First-principles data

Ge$_2$C$_3$ (R3m, #160), at the lattice parameters of Si$_2$C$_3$ | GGA-PBEsol | calculated band gap E$_g$ 0.0 eV
rock salt silver(I) bromide, (111)-plane biaxial strain: -0.5% | HSE | calculated band gap E$_g$ 2.0 eV [measured: unstrained AgBr (Fm-3m): band gap = 2.68 eV]